Computed values

formula & space group & case & theory & result & experimental value \\
\hline
Li2AgAs & Cmcm & - & r2SCAN+rVV10 & atomic volume 17.5 A^3/atom & - \\
tetragonal Al1 O2 Rb1 & I-42d & - & r2SCAN+rVV10 & ρ_calc 3.93 g cm⁻³; E_compound − E_competing phases -153 meV atom⁻¹; cohesion energy 5.40 eV per atom & - \\
rhombohedral O6 Pb2 Ti1 Zr1 & R3 & - & HSE06 & theoretical electronic band gap 3.87 eV & - \\
tetragonal In2 Mg2 Pd1 & P4/mmm & - & r2SCAN+rVV10 & ρ_calc 6.34 g cm⁻³; E_compound − E_competing phases 32 meV atom⁻¹; cohesion energy 3.03 eV per atom; total density of states (TDOS) at E_F 0.29 per eV per atom & - \\
hexagonal Lu1 Te1 & P-6m2 & - & r2SCAN+rVV10 & minimum ħω_p over polarizations 2.83 eV; solar-weighted absorptance of a planar surface 65 %; localised surface plasmon Q factor (−ε_1/ε_2) for 633 nm light 0.00; reflectivity at 633 nm 35 %; visible light transmission (VLT) at 10 nm film thickness 42 %; reflectance difference between polarizations at 633 nm 1 points & - \\
ZnBeI4 & I-4 & - & r2SCAN+rVV10 & net magnetization 0.00 Bohr magnetons per atom & - \\
orthorhombic S4 Sr1 Ta2 & Imm2 & - & PBEsol, fully quasi-harmonic & full-QHA α_V/3 at 300 K (PBEsol) 7.4 ppm/°C & - \\
β-Mg₃As₂ & P-3m1 & - & r2SCAN & electronic dielectric permittivity ε_el (r2SCAN meta-GGA) 8.87 & - \\
tetragonal Al2 Pb1 S4 & I-4 & - & HSE06 & theoretical electronic band gap 3.15 eV & - \\
MgAl2GeAs4 & I-4 & - & r2SCAN+rVV10 & formation energy from the elements -0.45 eV per atom & - \\
cubic Laves phase NaAu₂ & - & - & r2SCAN & solar-weighted absorptance of a planar surface 32 %; localised surface plasmon Q factor (−ε_1/ε_2) for 555 nm light 1.76; reflectivity at 555 nm 77 %; visible light transmission (VLT) at 10 nm film thickness 49 %; reflectance difference between polarizations at 555 nm 0 points & - \\
tetragonal Ca1 H8 Os1 & P422 & - & r2SCAN & net magnetization 0.00 Bohr magnetons per atom & - \\
tetragonal Au1 Cs1 F2 & P4/mmm & - & HSE06 & theoretical electronic band gap 3.91 eV & - \\
Na3PO3S & R3c & - & r2SCAN & formation energy from the elements -2.02 eV per atom & - \\
tetragonal Au1 Hg2 Ra4 Tl1 & P4/mmm & - & PBE & formation energy from the elements -0.46 eV per atom & - \\
cubic Mg1 Nb1 Pt1 & F-43m & - & r2SCAN & solar-weighted absorptance of a planar surface 46 %; localised surface plasmon Q factor (−ε_1/ε_2) for 633 nm light 0.00; reflectivity at 633 nm 63 %; visible light transmission (VLT) at 10 nm film thickness 13 % & - \\
orthorhombic Li2 S3 Si1 & Imm2 & - & time-dependent r2SCAN & position of the main maximum of −Im(1/ε) in TD-DFT 18.7 eV & - \\
hexagonal Nb1 S2 Sn1 & P-6m2 & - & r2SCAN & formation energy from the elements -0.98 eV per atom & - \\
orthorhombic F6 Pb2 Sn1 & Aem2 & - & r2SCAN+rVV10 & lowest optical phonon frequency ω_opt(Γ) 26 cm-1; highest zone-centre phonon wavenumber with the longitudinal-optical (LO) correction 420 cm-1; lowest principal static relative permittivity 15.66 & - \\
trigonal Li5 Pd4 & P-3m1 & - & r2SCAN & atomic volume 13.3 A^3/atom & - \\
orthorhombic H2 Ni1 Ta1 & Cmcm & - & r2SCAN & formation energy from the elements -0.16 eV per atom & - \\
orthorhombic I1 La1 Pb1 Te2 & Pmm2 & - & HSE06+D3 & net magnetization 0.00 Bohr magnetons per atom & - \\
hexagonal Ba1 Te2 Th1 & P6₃/mmc & - & r2SCAN & formation energy from the elements -1.55 eV per atom & - \\
orthorhombic As2 Ga2 Si1 & Imm2 & temperature: 300, grain: 50 & r2SCAN & r2SCAN-BTE phonon thermal conductivity at 300 K, maximised over all directions 32.97 W m-1 K-1; r2SCAN-BTE orientationally averaged lattice thermal conductivity at 300 K in the isotopically pure limit 27.53 W m-1 K-1; 4ph scattering rate Γ_4ph normalised by the total rate for heat-carrying modes at 300 K (BTE with r2SCAN force constants) 8 %; phonon mean free path at 50% cumulative lattice thermal conductivity at 300 K (BTE, r2SCAN) 295.4 nm; proportion of κ_lat remaining with grain-boundary scattering in 50 nm grains at 300 K (r²SCAN meta-GGA) 26 % & - \\
tetragonal Li1 Sn1 & I4₁/amd & - & r2SCAN+rVV10 & formation energy from the elements -0.29 eV per atom & Li1 Sn1 (ζ): formation enthalpy -70.2 kJ/mol \\
hexagonal Al1 Cu3 & P6₃/mmc & - & r2SCAN & ρ_calc 7.50 g cm⁻³; cohesion energy 4.02 eV per atom; total density of states (TDOS) at E_F 0.301 per eV per atom & - \\
TlF & Pmmn & - & r2SCAN, of the electrons alone, at long wavelengths & linear birefringence 0.146; refractive index n 2.078 & TlF (Pbcm): refractive index 2.055 (at 589 nm) \\
cubic Br2 H1 Li6 N1 & Fm-3m & - & r2SCAN+D4 & ρ_calc 2.47 g cm⁻³; E_compound − E_competing phases 77 meV atom⁻¹ & - \\
tetragonal Ni2 Se2 Tl1 & I4/mmm & - & r2SCAN & ρ_calc 7.88 g cm⁻³; E_compound − E_competing phases 39 meV atom⁻¹; cohesion energy 3.60 eV per atom; total density of states (TDOS) at E_F 0.51 per eV per atom & - \\
hexagonal Cl1 Rh1 Se1 & P6₃mc & - & r2SCAN+rVV10 & conduction-band density of states effective mass 3.19 m₀; smallest principal value of the conduction-band effective mass tensor 1.20 m₀; electron effective mass in the heaviest direction 1.46 m₀; splitting between the lowest and next conduction bands at the conduction band minimum 0.47 eV; valence-band DOS effective mass 9.44 m₀; smallest principal effective mass of holes 1.93 m₀ & - \\
orthorhombic Ag4 Yb1 & Pnma & - & PBE & ρ_calc 9.60 g cm⁻³; E_compound − E_competing phases 37 meV atom⁻¹; cohesion energy 2.54 eV per atom; total density of states (TDOS) at E_F 0.61 per eV per atom & - \\
trigonal Cs2 Hf1 I6 & P-3m1 & - & r2SCAN+rVV10 & m_e* 1.92 m₀ & - \\